First-principles data

Calculations on Ag₂AlGaCl₂Br₆ [No. 1] with PBEsol+D3(BJ) (remark: doubtful: it includes the strain energy of another functional's geometry) yield a formation energy per atom of -0.94 eV atom⁻¹.

Calculations on Zr₂TaSe₆ [No. 148] with PET-OMAD-S (machine-learned potential) (remark: doubtful: it includes the strain energy of another functional's geometry) yield a formation energy per atom of -1.15 eV atom⁻¹.

With BEEF-vdW, we obtain for Ba3OsRu2Rh3P6 [F222] (remark: doubtful: it includes the strain energy of another functional's geometry) a formation energy per atom of -0.95 eV atom⁻¹.

Calculations on InAlO₃ [No. 36] with RPA@r2SCAN yield a formation energy per atom of -2.50 eV atom⁻¹.

Calculations on BeSeO [No. 198] with MACE-MPA-0 (machine-learned potential) yield a formation energy per atom of -0.70 eV atom⁻¹.

Calculations on CaIn₂Ir₄Ge₄ [No. 121] with r2SCAN yield a formation energy per atom of -0.53 eV atom⁻¹.

Calculations on Mg₄La₂NdAg₄ [No. 71] with PET-OMat-S (machine-learned potential) yield a formation energy per atom of -0.24 eV atom⁻¹.

With PBEsol, we obtain for BaAl₂S₄ [No. 97] a formation energy per atom of -1.51 eV atom⁻¹.

Calculations on Ti₂W₂Co₃PtSi₈ [No. 12] with r2SCAN yield a formation energy per atom of -0.29 eV atom⁻¹.

Calculations on a two-dimensional (2D) nanosheet of BiSbSeTe₂ [No. 8] (1L nanosheet) with r2SCAN+D3(BJ) yield a formation energy per atom of -0.17 eV atom⁻¹.

Calculations on Ti₃InN [No. 12] with SCAN+rVV10 (remark: doubtful: it includes the strain energy of another functional's geometry) yield a formation energy per atom of -1.03 eV atom⁻¹.

With r2SCAN, we obtain for TaSnSe₄ [No. 12] (remark: doubtful: it includes the strain energy of another functional's geometry) a formation energy per atom of -0.64 eV atom⁻¹.

Calculations on Sr2Ca3IrPd [P-1] with r2SCAN+D3(BJ)+SOC (remark: doubtful: it includes the strain energy of another functional's geometry) yield a formation energy per atom of -0.32 eV atom⁻¹.

Calculations on Mn₂Ti₃O₈ [No. 12] with SOGGA (remark: not the ground state; doubtful: it includes the strain energy of another functional's geometry) yield a formation energy per atom of -2.53 eV atom⁻¹.

Calculations on Cu₃NiTe₃Se [No. 160] with MACE-MPA-0 (machine-learned potential) yield a formation energy per atom of -0.10 eV atom⁻¹.

Calculations on MgSn₂Pb₂Se₅ [No. 8] with r2SCAN+rVV10 (remark: doubtful: it includes the strain energy of another functional's geometry) yield a formation energy per atom of -0.72 eV atom⁻¹.

Calculations on Y3PdAg2 [P4/mmm] with PET-MAD-S 1.6 (machine-learned potential) yield a formation energy per atom of -0.52 eV atom⁻¹.

Calculations on CaRh₂GaGe [No. 107] with MACE-MPA-0 (machine-learned potential) yield a formation energy per atom of -0.78 eV atom⁻¹.

Calculations on Zr₃Ti₂N₅ [No. 71] with SOGGA (remark: doubtful: it includes the strain energy of another functional's geometry) yield a formation energy per atom of -1.90 eV atom⁻¹.

Calculations on ScAuGa [No. 62] with PET-MAD-S 1.6 (machine-learned potential) yield a formation energy per atom of -0.81 eV atom⁻¹.

With MACE-MPA-0 (machine-learned potential), we obtain for Ag₂HgSiS₄ [No. 31] a formation energy per atom of -0.35 eV atom⁻¹.

Calculations on KCaBrI₂ [No. 11] with HSE06 (remark: doubtful: it relaxed to a cell whose proportions differ from the given one's by over 8%) yield a formation energy per atom of -1.91 eV atom⁻¹.

With PBEsol, we obtain for GdPd₂Si [No. 62] a formation energy per atom of -1.00 eV atom⁻¹.

With MACE-MPA-0 (machine-learned potential), we obtain for La₃CeCu₂O₈ [No. 38] a formation energy per atom of -2.86 eV atom⁻¹.